{"formula": "Al₂O₃ (amorphous, 7.2 surface OH per nm²)", "case": "surface O atom (bonded to H and Al, and to Hf of the adsorbate; 0.1 Å below the adsorbate-free surface's top heavy atom) beside the adsorbed product of the step O-H* + HfCl4 → O-HfCl3* + HCl, coverage 0.90 per nm²", "xc": "r2SCAN ΔSCF on r2SCAN+rVV10 geometries", "remark": "its lab check passed, but had no case like this; one small patch, and a learned potential made the glass; the surface is metastable, as it has a lower form; the product may have lower forms", "core-level O 1s binding energy (from the vacuum level of the adsorbate-free surface, calibrated to one measured line) [eV]": 538.06, "core-level O 1s binding-energy shift (relative to the substrate's own line) [eV]": 2.03, "initial-state part of the O 1s shift (relative to the substrate's own line) [eV]": 1.39, "final-state (screening) part of the O 1s shift (relative to the substrate's own line) [eV]": 0.64}
{"formula": "O vacancy with two H inside, in amorphous InZnO (cation ratio In:Zn = 5:1)", "xc": "hybrid DFT (HSE06)", "remark": "a learned potential made the glass; not checked against measurements; the RPA puts such levels lower in energy", "standard deviation over sites of the transition level (+2/0) [eV]": 0.18, "standard deviation over sites of the transition level (+2/0, after any downhill hop at each charge) [eV]": 0.18}
{"formula": "amorphous Si₃N₄ with 4.3 NH₂/nm² and 4.3 NH/nm²", "case": "band of the symmetric N-H stretch of weakly hydrogen-bonded NH2 bonded to Si (one mode per cell), 1.2 nm² cell", "xc": "rev-vdW-DF2", "remark": "one small patch, and a learned potential made the glass", "mean length of the stretching bonds [Å]": 1.027}
{"formula": "amorphous InGaZnO4 (cooled at 270 K/ps)", "case": "Ga atom (bonded to 4 O; 3.93 Å from the defect) at an O vacancy (charge 0; the missing O was bonded to 2 In and 1 Zn; nearest metals Zn at 1.7 Å, In at 1.9 Å, In at 2.4 Å, Zn at 2.9 Å and Zn at 3.1 Å)", "xc": "LAK on r2SCAN geometries", "remark": "such values missed their lab check; a learned potential made the glass", "quadrupole coupling C_Q of ⁷¹Ga [MHz]": 13.8}
{"formula": "rutile O₂Ti", "sg": "P4₂/mnm, No. 136", "case": "Ti-site Fe (Fe_Ti), charge -2, spin 2, about D2h symmetry, nucleus: Fe with 6 O at 2.04 to 2.10 Å, part of the defect and with the most spin", "xc": "hybrid DFT (HSE06)", "remark": "transition-metal guests' couplings missed their lab check; the orbital term is left out, and may be large", "isotropic ⁵⁷Fe hyperfine coupling a [MHz]": -22.1, "axial ⁵⁷Fe hyperfine coupling b (A∥ = a + 2b) [MHz]": 5.25}
{"formula": "Si–N bond cleavage in Si(NH₂)₂(OH)-NHSiH₃ (silicon nitride cluster model) via acid hydrolysis with aqueous H₃O⁺", "case": "3 further explicit waters, etchant at 1 mol/L, associative path", "xc": "ωB97M-V/SMD//B3LYP-D4", "remark": "this method missed its lab check", "Gibbs energy of the third intermediate relative to the separated reactants (adduct, 25 °C) [kJ/mol]": -26.0, "Gibbs energy of the fourth transition state relative to the separated reactants (2 H transfers, 25 °C) [kJ/mol]": -3.8, "Gibbs energy of the fourth intermediate relative to the separated reactants (adduct, 25 °C) [kJ/mol]": -72.9, "Gibbs energy of the fifth transition state relative to the separated reactants (Si-N breaks, 25 °C) [kJ/mol]": -51.3, "Gibbs energy of the product complex relative to the separated reactants (25 °C) [kJ/mol]": -102.9}
{"formula": "rocksalt-structured GaN with 12.5% of its cation sites taken by Zn and 12.5% by Hf", "case": "stress-free, one quasi-random Ga36Zn6Hf6N48 cell", "xc": "r2SCAN+rVV10", "mean Bader charge of Ga [e]": 1.73, "mean Bader charge of Hf [e]": 2.44, "mean Bader charge of Zn [e]": 1.19, "mean Bader charge of N [e]": -1.75}
{"formula": "scission of SiF₃* into SiF₂* and F* on the (011) face of IrSi terminated by Si (axes b < a < c)", "xc": "harmonic transition-state theory on rev-vdW-DF2", "remark": "this method missed its lab check on barriers", "log10 of the forward rate constant in s⁻¹ (200 °C)": 10.4, "log10 of the forward rate constant in s⁻¹ (300 °C)": 10.7, "log10 of the forward rate constant in s⁻¹ (400 °C)": 10.9, "log10 of the backward rate constant in s⁻¹ (300 °C, per site at unit coverages)": 6.7}